Task: estimate the DFT (PBEsol) result for Au1 Ni2 Pt3 (space group P4/mmm, no. 123) (pressurized to 10 GPa).
Answer: N(E) within ~0.2 eV of E_F 1.253 states/eV per atom, spin polarisation of the electronic states near the Fermi level -31.23 % and highest spin magnetic moment among all atomic sites 0.657 μ_B